Calculations on Cs₂PbI₃Cl (Immm) with r2SCAN shifted to the HSE06 gap+SOC yield a refractive index at long wavelengths of 2.06, an electronic permittivity of 4.23, a refractive index at 589 nm of 2.12, a birefringence at long wavelengths of 0.296, a birefringence at 589 nm of 0.379 and an onset of direct absorption at 1 per μm of 1.75 eV.
With r2SCAN+U+rVV10 shifted to the HSE06 gap, we obtain for CsRbFeBr₄ (P1̄) a refractive index at long wavelengths of 1.73, an electronic permittivity of 3.00, a refractive index at 589 nm of 1.76, a birefringence at long wavelengths of 0.015, a birefringence at 589 nm of 0.016 and a Abbe number of 30.
With r2SCAN shifted to the HSE06 gap, we obtain for Na4CdGe2Se6 (C2) a refractive index at long wavelengths of 2.36, an electronic permittivity of 5.57, a refractive index at 589 nm of 2.53, a birefringence at long wavelengths of 0.132, a birefringence at 589 nm of 0.143 and a Abbe number of 9.3.
With r2SCAN+rVV10 shifted to the HSE06 gap, we obtain for Rb₂NbI₄Cl₂ (C2/m) a refractive index at long wavelengths of 2.11, an electronic permittivity of 4.44, a refractive index at 589 nm of 2.20, a birefringence at long wavelengths of 0.050, a birefringence at 589 nm of 0.265 and an onset of direct absorption at 1 per μm of 1.76 eV.
With r2SCAN+rVV10 shifted to the HSE06 gap, we obtain for Dy2CdTe4 (Fd-3m) (remark: 4f levels left out) a refractive index at long wavelengths of 2.85, an electronic permittivity of 8.11, a refractive index at 589 nm of 3.30, an onset of direct absorption at 1 per μm of 1.95 eV, a calculated onset above band gap of 1.36 eV and an onset of direct absorption at 10 per μm of 2.60 eV.
Calculations on HeSiO2 (R-3c) with r2SCAN shifted to the HSE06 gap yield a refractive index at long wavelengths of 1.43, an electronic permittivity of 2.05, a refractive index at 589 nm of 1.44, a birefringence at long wavelengths of 0.001, a birefringence at 589 nm of 0.001 and a Abbe number of 96.
With r2SCAN shifted to the HSE06 gap, we obtain for CaPbSiO5 (C2/c) a refractive index at long wavelengths of 1.89, an electronic permittivity of 3.56, a refractive index at 589 nm of 1.93, a birefringence at long wavelengths of 0.051, a birefringence at 589 nm of 0.054 and a Abbe number of 26.
With r2SCAN shifted to the HSE06 gap, we obtain for RbH (Pm-3m) a refractive index at long wavelengths of 1.71, an electronic permittivity of 2.91, a refractive index at 589 nm of 1.76, a Abbe number of 19, an onset of direct absorption at 1 per μm of 4.30 eV and a calculated onset above band gap of 0.98 eV.
With r2SCAN+rVV10 shifted to the HSE06 gap, we obtain for AgMg₂InSe₄ (Cm) a refractive index at long wavelengths of 2.39, an electronic permittivity of 5.72, a refractive index at 589 nm of 2.49, a birefringence at long wavelengths of 0.063, a birefringence at 589 nm of 0.287 and an onset of direct absorption at 1 per μm of 1.30 eV.
Calculations on Y2TiSnO7 (Imma) with r2SCAN shifted to the HSE06 gap yield a refractive index at long wavelengths of 2.04, an electronic permittivity of 4.15, a refractive index at 589 nm of 2.08, a birefringence at long wavelengths of 0.029, a birefringence at 589 nm of 0.035 and a Abbe number of 33.
Calculations on Rb₃Nd₂TmTe₆ (C2/m) with r2SCAN+rVV10 shifted to the HSE06 gap yield a refractive index at long wavelengths of 2.48, an electronic permittivity of 6.13, a refractive index at 589 nm of 2.79, a birefringence at long wavelengths of 0.166, a birefringence at 589 nm of 0.308 and an onset of direct absorption at 1 per μm of 2.73 eV.
Calculations on Fr₂SeF₆ (P3̄m1) with r2SCAN shifted to the HSE06 gap yield a refractive index at long wavelengths of 1.67, an electronic permittivity of 2.79, a refractive index at 589 nm of 1.70, a birefringence at long wavelengths of 0.013, a birefringence at 589 nm of 0.012 and a Abbe number of 38.
With r2SCAN+rVV10 shifted to the HSE06 gap, we obtain for GeBrF (P2₁/m) a refractive index at long wavelengths of 2.09, an electronic permittivity of 4.37, a refractive index at 589 nm of 2.19, a birefringence at long wavelengths of 0.435, a birefringence at 589 nm of 0.530 and a Abbe number of 14.
Calculations on CuPdO2 (Pmna) with r2SCAN shifted to the HSE06 gap yield a refractive index at long wavelengths of 2.69, an electronic permittivity of 7.21, a refractive index at 589 nm of 2.92, a birefringence at long wavelengths of 0.256, a birefringence at 589 nm of 0.317 and a Abbe number of 7.9.
With r2SCAN shifted to the HSE06 gap, we obtain for Tb₂Se₃ (Pnma) a refractive index at long wavelengths of 2.87, an electronic permittivity of 8.23, a refractive index at 589 nm of 3.26, a birefringence at long wavelengths of 0.078, a birefringence at 589 nm of 0.158 and an onset of direct absorption at 1 per μm of 1.67 eV.
Calculations on Cs₄Au₆S₅ (P31m) with r2SCAN+rVV10 shifted to the HSE06 gap yield a refractive index at long wavelengths of 2.19, an electronic permittivity of 4.81, a refractive index at 589 nm of 2.30, a birefringence at long wavelengths of 0.154, a birefringence at 589 nm of 0.187 and a Abbe number of 14.